## S added to a Si dangling bond backed by two C and one N, near the interface between nitrided SiO2 and the (11-20) face of 4H-SiC, 0.7 Å deep in the 4H-SiC, measured from interface 2
hybrid DFT (HSE06) results
remark: one site in one model; one charge is only metastable; a lower structure may be missing; this method missed its lab check
trap energy ET − EV for the +1/0 transition, with EV of 4H-SiC: -0.24 eV

## carbon interstitial (C_i) in the vicinity of the Al2O3–4H-SiC(0001) interface, amorphous Al2O3 on 4H-SiC(000-1) (C face), interface no. 2, 4.4 Å from the interface into the Al2O3, coordinated by 1 Al + 2 O at q = +2 and by 3 Al + 1 O at q = -2
TASK results
remark: one site in one model; includes a wider rearrangement of the stack; the same calculation in HSE06 missed its lab check
trap energy ET − EV for the +2/0 transition, with EV of 4H-SiC: 1.05 eV
trap energy ET − EV for the 0/-1 transition, with EV of 4H-SiC: 1.34 eV